r2SCAN+rVV10 predicts that the reaction Si-O + H2O → Si-OH + H-O of one molecule with one Si-O bond in amorphous Al2SiO5 (at one 1.66 Å bond picked as typical, with the attacked Si bonded to 4 O, and the leaving O to 1 Si and 2 Al at angles of 106° and 116° to the bond) (remark: a learned potential made the glass; other bonds change too; the highest of 2 saddles; rough, as the saddle's unstable mode wasn't resolved; the attacked bond doesn't fully break; a higher saddle may lie on the way) has a zero-point correction to the transition-state energy (relative to the free gas and the empty glass) of 0.07 eV.
hybrid DFT (HSE06) predicts that O-site vacancy in 1:2 In:Ga amorphous oxide (cation atomic ratio) (number of atoms: 180, sample index: 6, Fermi level: CBM, reference: ½O2) (remark: a learned potential made the glass; not checked against measurements) has a formation energy at the most stable site (charge +2) of 2.56 eV and a formation energy at the most stable site (charge 0) of 2.61 eV.
RPBE-D3//r2SCAN+rVV10 gives ZnEt2 adsorbed on GaN(0001), with OH on three in four of the top Ga atoms and H2O on the rest (adsorbed as the whole molecule, 0.95 per square nanometre) (remark: not checked against measurements; the slab has an unscreened polarization field; the surface is metastable, as it has a lower form) an adsorption energy (negative if bound) of -0.39 eV.
r2SCAN+rVV10//rev-vdW-DF2 predicts that the reaction Al(CH3CH(CH2)CH3)2(N(CH3)2)* → Al(CH3CH(CH2)CH3)2* + N(CH3)2* on Al-terminated γ-TiAl(110) (remark: this method puts whole depositions too far uphill; the slab's lower magnetic state isn't used) has a reaction energy (each species adsorbed separately) of 0.02 eV.
ωB97M-V//PBE0-D3(BJ) gives the gas-phase reaction Zr(N(CH3)2)4 → Zr(CH3NCH2)(N(CH3)2)2 + HN(CH3)2 (remark: this method missed its lab check on main-group barriers; the saddle lies below the separated products) an activation enthalpy at 298 K (one step) of 149.2 kJ/mol.
r2SCAN+rVV10 gives the etch step (*O)(*Si)(*SiH)SiF + HF(g) → (*O)(*SiH)SiF2 + *SiH (HF breaking the Si-Si back bond; O inserted in one of its back bonds) on Si(100)-(2×1) surface with every surface dimer terminated by one H per atom (1.18 nm² slab cell) a length of the new Si-F bond in the product of 1.59 Å and a length of the new Si-H bond in the product of 1.47 Å.
TASK gives interstitial hydrogen near the interface between amorphous HfO2 and the underlying amorphous SiO2 (amorphous SiO2 layer, 0.7 Å away from interface 2, bonded to 1 oxygen when the charge is +1 and to 1 hafnium when it is -1) (remark: one site in one model; its depth differs with its charge; the same calculation in HSE06 missed its lab check) a transition level above valence band of amorphous HfO2 (+1/-1) of 3.09 eV.
DFT (r2SCAN) gives a Zn atom (neighbours O at 1.85, 1.91 and 2.02 Å; H at 1.76 Å; nearest metal Zn at 2.85 Å; 1.76 Å from the defect) at interstitial H (charge 0; as H on metal; nearest metals Zn at 1.8 Å, Zn at 1.8 Å, Ga at 2.4 Å, Ga at 2.7 Å and Zn at 3.0 Å) in amorphous indium gallium zinc oxide with an atomic ratio of In:Ga:Zn = 1:3:6 (remark: a learned potential made the glass; the structure isn't a minimum in HSE06; the isotropic part lacks core polarization; this form is never the stable one in HSE06) an isotropic ⁶⁷Zn hyperfine coupling of -46.8 MHz, a principal ⁶⁷Zn hyperfine value (smallest in size) of -30.1 MHz, a principal ⁶⁷Zn hyperfine value (middle in size) of -49.0 MHz and a principal ⁶⁷Zn hyperfine value (largest in size) of -61.4 MHz.
ωB97X-D3(BJ) gives gaseous RhF(NH2)⁺ (triplet, cation of: amidofluororhodium) (remark: a ground state's spin is unsure) a Rh-F distance of 1.825 Å, a Rh-N distance of 1.827 Å and a F-Rh-N angle of 103 degrees.
ωB97M-V//ωB97X-D3(BJ) gives the dissociative attachment process e + InH2F → F⁻ + InH2 in the gas phase (remark: not checked against measurements) a thermochemical threshold energy at 0 K of 1.76 eV.
PBEsol on rescaled r2SCAN geometries gives interstitial C diffusion in Ni2Al3 (space group #164) (remark: not checked against measurements) a migration barrier for diffusion within the (001) plane (without zero-point energy) of 0.42 eV and a migration barrier for diffusion within the (001) plane (with zero-point energy from r2SCAN) of 0.39 eV.
HSE06 (partly with r2SCAN force constants) + T-matrix and Boltzmann transport gives F at an interstitial site (F_i) in rock-salt magnesia ([defect] = 1×10²⁰ cm⁻³, q = -1, ignoring scattering from mobile carriers) (remark: the same calculation in r2SCAN missed its lab check on dopants that give free carriers; the defect's scattering is probably a little low) a mean phonon-defect scattering rate from the force-constant change alone (2 THz) of 1100 ns⁻¹, a mean phonon-defect scattering rate from the force-constant change alone (3 THz) of 500 ns⁻¹, a mean phonon-defect scattering rate from the force-constant change alone (4 THz) of 290 ns⁻¹, a mean phonon-defect scattering rate from the force-constant change alone (6 THz) of 340 ns⁻¹, a mean phonon-defect scattering rate from the force-constant change alone (8 THz) of 160 ns⁻¹ and a mean phonon-defect scattering rate from the force-constant change alone (12 THz) of 220 ns⁻¹.
DFT (PBEsol) predicts that H at the Σ13 (510)[001] symmetric tilt grain boundary in fcc Cu (one impurity atom per 0.98 nm²) (remark: only its sign in r2SCAN was checked against measurements) has a Rice-Wang change in the work of separation per solute atom (negative if embrittling) (solute left where the cleavage finds it) of -0.33 eV.
PBEsol on HSE06 geometries predicts that a N antisite on the Al site (N_Al) in w-aluminum nitride (charge -1, spin 1/2, about Cs symmetry, nucleus: Al with 4 N at 1.85 to 1.92 Å, 2.98 Å from the atom with the most spin, mean of 2 alike) has a quadrupole coupling eQVzz/h of ²⁷Al of 5.67 MHz and a net spin on the atom (in its Voronoi cell) of 0.006 electrons.
RPBE on r2SCAN+rVV10 geometries predicts that a shorted capacitor of tetragonal (P4mm) KNbO3 (001) between Au(001) electrodes (17 cation planes thick, ending in KO, fcc Au strained to fit the film, abrupt single-domain model) (remark: the same calculation in HSE06 missed its lab check; a band edge is near the Fermi level in r2SCAN+rVV10, so carriers may spill into the film) has an electron barrier (interface that the polarization points away from) of 1.56 eV, an electron barrier (interface that the polarization points toward) of 1.21 eV, a hole barrier (interface that the polarization points away from) of 0.08 eV and a hole barrier (interface that the polarization points toward) of 0.43 eV.
transition-state theory with Eckart tunneling on ωB97M-V//ωB97X-D3(BJ) (ωB97X-V for some structures) predicts that the addition reaction WOF4 + NH3 → W(NH2)(OH)F4 in the gas phase (remark: not checked against measurements; may be far slower at low pressure) has a log10 of the rate constant in cm³ molecule⁻¹ s⁻¹ (100 °C, high-pressure limit) of -28.0, a log10 of the rate constant in cm³ molecule⁻¹ s⁻¹ (200 °C, high-pressure limit) of -24.9, a log10 of the rate constant in cm³ molecule⁻¹ s⁻¹ (300 °C, high-pressure limit) of -22.8 and a log10 of the rate constant in cm³ molecule⁻¹ s⁻¹ (400 °C, high-pressure limit) of -21.3.
ωB97M-V//ωB97X-D3(BJ) gives the gas-phase dissociative ionization e⁻ + ZrEtCl3 → ZrCl3⁺ + C2H5 + 2 e⁻ (remark: not checked against measurements) a thermochemical threshold energy at 0 K of 10.69 eV.
scalar-relativistic ωB97M-V gives a neutral Ar atom interacting with a neutral Cs atom in vacuum (head-on approach along the lowest potential curve found, at the stated c.m. energy) (remark: not checked against measurements) a distance of closest approach (at 1000 eV) of 0.601 Å and a distance of closest approach (at 3000 eV) of 0.4078 Å.
hybrid DFT (HSE06) predicts that charge-compensated Al/Ga co-doped polar orthorhombic Hf0.5Zr0.5O2 (Pca2_1) with Al on 3.12% and Ga on 3.12% of cation sites and vacancies on 1.56% of O sites (fully relaxed (zero stress), one Hf15Zr15AlGaO63 SQS realization, single ferroelectric domain, Voigt axes 1 ∥ long lattice vector and 3 ∥ P counted from fluorite) (remark: not checked against measurements) has an elastic constant C11 of 307 GPa, an elastic constant C22 of 393 GPa, an elastic constant C33 of 402 GPa, an elastic constant C23 of 131 GPa, an elastic constant C13 of 89 GPa and an elastic constant C12 of 118 GPa.
hybrid DFT (HSE06) predicts that interstitial N diffusion in 4H-silicon carbide (path: the lowest for long-range travel within one plane, charge 0) (remark: a rival form or path lies close; the supercell may bias an open shell's anisotropy; not checked against measurements) has a lowest principal value of the saddle's elastic dipole less the ground state's orientation average (positive if it expands the crystal) of -8.9 eV, a middle principal value of the saddle's elastic dipole less the ground state's orientation average (positive if it expands the crystal) of -7.5 eV and a highest principal value of the saddle's elastic dipole less the ground state's orientation average (positive if it expands the crystal) of 11.5 eV.
scalar-relativistic Hartree-Fock gives a neutral Kr atom interacting with a neutral Hf atom in vacuum (CM-frame energies, classical scattering off the repulsive wall of the lowest electronic state found) (remark: not checked against measurements) a momentum-transfer cross section (at 100 eV) of 5.26 Å², a momentum-transfer cross section (at 300 eV) of 3.23 Å², a momentum-transfer cross section (at 1000 eV) of 1.77 Å² and a momentum-transfer cross section (at 3000 eV) of 0.983 Å².
ωB97X-D3(BJ) gives gaseous Ge(vinyl) (name: vinylgermanium) a zero-point energy of 1.120 eV, a lowest harmonic wavenumber of 188 cm-1 and a highest harmonic wavenumber of 3199 cm-1.
r2SCAN+rVV10 predicts that the reaction Mg* + Cl* + Hacnac(g) → Mg(acnac)* + HCl(g) (acnac = 4-iminopent-2-en-2-olate) at a top Mg atom (originally bonded to 5 Cl) on MgCl2(10-14) slab (1.56 nm² slab cell) (remark: not checked against measurements) has a reaction energy of the ligand's uptake of 0.09 eV.
rev-vdW-DF2 on r2SCAN+rVV10 geometries predicts that the reaction Si-Si + NH3 → Si-NH2 + H-Si of one molecule with one Si-Si bond in x = 1.5 composition of a-SiOₓ modeled by Si44O66 (at one 2.36 Å bond picked for a low product, with the attacked Si bonded to 2 O and 2 Si, and the leaving Si to 2 O and 2 Si at angles of 97°, 115° and 117° to the bond) (remark: barely checked against measurements; the glass is a bond-switching model; other bonds change too; probably about 0.2 eV too low, to judge by coupled cluster on molecules) has a transition-state energy (relative to the free gas and the empty glass) of 2.70 eV and an activation barrier (from the molecule's lowest state beside the bond) of 3.37 eV.
rev-vdW-DF2//r2SCAN+rVV10 predicts that ZrCl4 adsorbate on hexagonal La2O3(0001) bearing 10.0 OH per nm² from hydroxylation (adsorbed as the whole molecule, 0.83 per square nanometre) (remark: not checked against measurements; one of several forms of this termination; the surface is metastable, as it has a lower form; a bond of the surface opens) has an adsorption energy (negative if bound) of -3.43 eV.
RPBE gives Si_Hf–V_Hf defect complex in hafnium disilicide (space group #63) (remark: the same calculation in r2SCAN missed its lab check on diffusion in compounds) an effective formation energy (stoichiometric crystal at 300 °C) of 2.01 eV.
ωB97M-V/SMD//B3LYP-D4 gives the reaction of H3O⁺(aq) with the GeS2 model cluster GeH2(OH)-SGeH3 that hydrolyzes the Ge–S bond (direct mechanism with no adduct intermediate, 3 additional explicit waters, etchant concentration 1 mol/L) (remark: this method missed its lab check; probably too high, as the hydronium must stay beside the bond) an electronic energy of the reactant complex relative to the separated reactants of -42.2 kJ/mol, an electronic energy of the transition state relative to the separated reactants (Ge-O forms, Ge-S breaks and 2 H transfers) of 48.9 kJ/mol and an electronic energy of the product complex relative to the separated reactants of -10.7 kJ/mol.
transition-state theory on HSE06-D3(BJ)//r2SCAN+rVV10 gives (dimethylamino)trimethylsilane adsorbed on hydroxylated rutile SnO2(110), with 4.7 terminal OH and 4.7 bridging OH per nm² (1.29 nm² cell) (remark: not checked against measurements; a lower, reacted state exists; sensitive to the slab's thickness) a Arrhenius activation energy of molecular desorption (250 °C) of 0.72 eV, a log10 of the rate constant of molecular desorption in s⁻¹ (150 °C) of 9.1, a log10 of the rate constant of molecular desorption in s⁻¹ (250 °C) of 10.8, a log10 of the rate constant of molecular desorption in s⁻¹ (350 °C) of 11.9 and a log10 of the rate constant of molecular desorption in s⁻¹ (450 °C) of 12.6.
hybrid DFT (HSE06) gives near-interface oxygen vacancy in a-Al2O3/a-InGa3Zn2O8 (distance to interface 1 = 1.2 Å, in a-Al2O3, nearest neighbors 2 × Al, 1 × Ga) (remark: one site in one model) a net spin moment (charge state +1) of 1 μB, a shortest distance across the vacancy, Al-Ga (charge state +1) of 2.87 Å and a largest Hirshfeld spin of one atom, on Ga (charge state +1) of 0.49 μB.
DFT (r2SCAN) predicts that Si3Ge in the P-4m2 structure with 6.25% substitution of Ge by Al (7.5×10²⁰ cm⁻³) (ordered alloy host at its undoped r2SCAN lattice constants, with a periodic neutral impurity array) (remark: not checked against measurements) has a change from spin-orbit coupling in the Fermi level's depth in the band (undoped host with as many holes in rigid bands) of 0.036 eV.
rev-vdW-DF2 on r2SCAN+rVV10 geometries predicts that one Ag atom on free-standing graphene with a divacancy rebuilt as three pentagons and three heptagons (remark: not checked against measurements) has a barrier to pass through the sheet from where it lands of 5.92 eV.
r2SCAN+rVV10 gives the reaction O-H* + MoO2Cl2 → O-MoO2Cl* + HCl on hydroxylated monoclinic ZrO2(-111) with 4.5 bridging OH nm⁻² (in-plane cell area 1.33 nm²) (remark: not checked against measurements) a reaction energy (from the separated reactants to the adsorbed products) of -2.63 eV, a reaction energy (from the separated reactants to the separated products) of -1.97 eV and a desorption energy of the gaseous product of 0.67 eV.